| formula | space group | case | functional | remark | result | experiment |
|---|---|---|---|---|---|---|
| MoYN3 | Ama2 | - | AM05 | - | average ε_∞ 8.387; n_∞ (orientational average) 2.896 | - |
| GaAgCa2 | Fm-3m | - | DFT-PBEsol | - | stiffness matrix element C44 35.75 GPa; direction-averaged ω_p 5.449 eV; bulk resistivity × MFP, directional mean 11.44 10⁻¹⁶ Ω m²; Poisson's ratio ν_H in the Hill approximation 0.277; longitudinal sound speed in the polycrystalline material 4.041 km s⁻¹; S-wave velocity of the polycrystalline material 2.244 km s⁻¹ | - |
| P4SeS | P-1 | - | rVV10 | - | wavenumber of the lowest-lying optical phonon at the Brillouin zone centre (negative if imaginary) 51.99 cm⁻¹ | - |
| GaCdLiTe3 | Cm | - | DFT (LDA) | doubtful: it includes the strain energy of another functional's geometry | heat of formation -0.5 eV atom⁻¹ | - |
| Ga4NP2Sb | P3m1 | +1% [1-100] uniaxial strain | r2SCAN+rVV10 | - | DOS near E_F (about ±0.2 eV) 0.093 states/eV per atom | - |
| BeHg2ZnTe4 | R3m | +2.4% biaxial strain in the (10-10) plane | GW (G₀W₀@r2SCAN) | - | theoretical min. direct gap 0.487 eV | - |
| Cr3V2 | I4/mmm | +1% (110) biaxial strain | DFT-PBEsol | - | volume per atom 12 Å3/atom | - |
| Li2InAlSeS3 | P1 | - | hybrid DFT (HSE06) | - | volume per atom 22 Å3/atom | - |
| NbWO4 | Cmmm | - | DFT-PBEsol | without LO-TO splitting | highest phonon wavenumber at q = 0 (without LO–TO splitting) 691 cm⁻¹ | - |
| L12 Rh3Nb | - | (110) biaxial strain, ε_∥ = +3%, ε_⊥ = 0 | HSE12 | - | wavenumber of the lowest-lying optical phonon at the Brillouin zone centre (negative if imaginary) 101.1 cm⁻¹ | - |
| 4H-SiC | P63mc | - | PET-MAD-S 1.6 (machine-learned potential) | - | Tr(κ_L)/3 at 300 K 396.6 W/mK; κ_lat ⊥ c at 300 K 424.8 W/mK; phonon thermal conductivity along the c-axis at 300 K 340.1 W/mK; orientation-averaged phonon thermal conductivity at 300 K for isotopically pure material 435.6 W/mK | thermal conductivity 4.9 W/(cm K) (4H, 298 K, high purity), thermal conductivity 4.8 W/(cm K) (4H, single crystal, 5e+15 carriers per cm³, in the basal plane, 298 K, n-type, steady-state temperature difference), thermal conductivity 324 W/(m K) (4H, single crystal, along c, 300 K, semi-insulating) |
| AlIn4N5 | R3m | - | DFT (r2SCAN) | - | heat of formation -0.3 eV atom⁻¹ | - |
| NbLaMg2O6 | R3 | - | DFT-PBEsol | - | heat of formation -2.9 eV atom⁻¹ | - |
| TiZrC | C2/m | - | DFT (LDA) | - | DOS near E_F (about ±0.2 eV) 0.642 states/eV per atom | - |
| CaBiSe3 | C2/m | - | PET-OMAD-S (machine-learned potential) | - | wavenumber of the lowest-lying optical phonon at the Brillouin zone centre (negative if imaginary) 14.52 cm⁻¹ | - |
| Mg5S3SeTe | R3m | - | DFT (r2SCAN) | - | hole effective mass (harmonic mean over directions) 0.491 mₑ | - |
| B1 GaN | - | -1% [001] uniaxial strain | rSCAN | - | E_strained − E_unstrained 1.041 meV/atom; uniaxial stress (+ tensile, − compressive) -3.490 GPa | - |
| Nb2Ca4Se9 | P63/m | - | DD-RSH-CAM | - | theoretical E_gap 2.2 eV | - |
| MgBaSeS | Pmm2 | - | r2SCAN+SOC | - | volume per atom 27 Å3/atom | - |
| Cd7S5Te2 | R3m | - | Stillinger-Weber (force field) | - | volume per atom 27 Å3/atom | - |
| ScCsGeBr6 | P312 | under +1.5% shear between [11-20] and [0001] | PET-OMAD-S (machine-learned potential) | - | E_strained − E_unstrained 0.142 meV/atom; shear stress 0.078 GPa | - |
| In2ZnCu2Se2S3 | Cm | - | SevenNet-0 (machine-learned potential) | - | B_0 54 GPa | - |
| Cd2CsRbAs2 | P-3m1 | - | hybrid DFT (HSE06) | - | effective mass of electrons 0.04 mₑ | - |
| PbCd2SeTe2 | Cm | - | DFT-PBEsol | - | effective mass of electrons 0.32 mₑ | - |